Calculated properties

With PBEsol, we obtain for SrAl2C2 (space group P-3m1, #164) a hole effective mass (harmonic mean over directions) of 0.448 mₑ, a VRH shear modulus G of 104.7 GPa, a VRH Young's modulus of 243.9 GPa, an elastic constant C11 of 269.3 GPa and an elastic constant C12 of 51.39 GPa. With r2SCAN, we obtain for BaSrMo2O8 (space group Pm, #6) a highest zone-center phonon frequency of the computed cell of 924.1 cm-1 and a mixing energy relative to BaMoO4 and SrMoO4 in the P21/m structure of 11.27 meV atom⁻¹. With SevenNet-0 (machine-learned potential), we obtain for KAgZn3O4 (space group Cm, #8) a formation energy of -1.17 eV per atom. As measured, RuAl (B2, Pm-3m) has a density of 7.95 g/cm³. With r2SCAN, we obtain for RuAl (space group P4mm) a D_calc of 7.885 g/cc, an average nearest-neighbor distance of 2.540 angstrom, a cell length a of 3.020 angstrom, a c-axis lattice parameter of 11.82 angstrom and a mean distance between the ruthenium site and the 12 closest atoms of 2.733 angstrom. With HSE06, we obtain for NaClF2 (space group P63/mmc, #194) a formation energy of -1.63 eV per atom. Calculations on ZnAl4As4S (space group R3m, #160) with PBEsol (remark: doubtful) yield an electron effective mass of 0.16 mₑ. With HSE06, we obtain for magnesium sulfate (space group Cmcm, #63) (under an applied pressure of 7.5 GPa) a calculated bandgap of 8.29 eV. Calculations on LuCuO2 (space group R-3m, #166) ((10-10) biaxial strain, ε = +2%) with r2SCAN yield a volume of 14.8 Å^3/atom. With BEEF-vdW, we obtain for Cu2ZnGeTe4 (space group I-4, #82) ((110) biaxial strain, ε = -0.5%) a volume of 28.7 Å^3/atom. With PET-OMAD-S (machine-learned potential), we obtain for YLuSbTe (space group C2/m, #12) a volume of 27.9 Å^3/atom. Calculations on Sr2IrH5 (space group I4mm, #107) (+3.6% strain along [001], no Poisson relaxation) with rSCAN yield a calculated smallest direct gap of 0.841 eV. Calculations on K2Ca2BiAs (space group P4mm, #99) ((001) biaxial strain, ε = +1.5%) with HSE06 yield a calculated smallest direct gap of 1.655 eV. Calculations on HgPd2Cu3 (space group P-3m1) with HSE06 yield a calculated bandgap of 0.00 eV. Calculations on Ga3AlN4 (space group I-42m, #121) (-3% uniaxial strain parallel to [001]) with HSE06+BSE yield a 589 nm refractive index with excitonic contributions included of 2.344. Calculations on Cd3Zn3SeTe5 (space group P3m1, #156) (+3% uniaxial strain parallel to [0001]) with HSE06 yield a lowest q = 0 optical phonon frequency ν_opt (minus sign if imaginary) of 22.10 cm-1. Calculations on Hf2TaNbC4 (space group Pmm2) with MACE-MPA-0 (machine-learned potential) yield a formation energy of -0.84 eV per atom. Calculations on VW4 (space group R-3m, #166) with PBEsol yield an elastic constant C33 of 466.6 GPa, an elastic constant C44 of 145.1 GPa, a ħω_p (directional average) of 6.955 eV, an unscreened plasma energy in the basal plane of 7.081 eV, a c-axis Drude plasma frequency of 6.698 eV and a direction-averaged ρλ of 8.850 10⁻¹⁶ Ω m². Calculations on KLiGeCl6 (space group F-43m, #216) with HSE06 yield a volume of 25.5 Å^3/atom. With HSE12s, we obtain for TaNbP2 (space group Pmm2) a lowest q = 0 optical phonon frequency ν_opt (minus sign if imaginary) of 85.52 cm-1. With HSE06, we obtain for Ta3MnS8 (space group R-3m, #166) a calculated bandgap of 0.00 eV. Calculations on ZrWSe2Te2 (space group P2/m, #10) with rVV10 yield a formation energy of -0.50 eV per atom. Calculations on RbKSc2S4 (space group P-6m2, #187) with PBEsol yield a hole effective mass (harmonic mean over directions) of 0.556 mₑ, a VRH shear modulus G of 32.53 GPa, a VRH Young's modulus of 80.78 GPa, an elastic constant C11 of 96.04 GPa and an elastic constant C12 of 32.16 GPa. With HSE06, we obtain for AlScN2 (space group C2/m, #12) ((100) plane strained biaxially by +3%, remaining dimensions unchanged) a calculated smallest direct gap of 2.493 eV. With PBEsol, we obtain for Mg2SnZnO4 (space group Pmm2) a static εr of 27.8.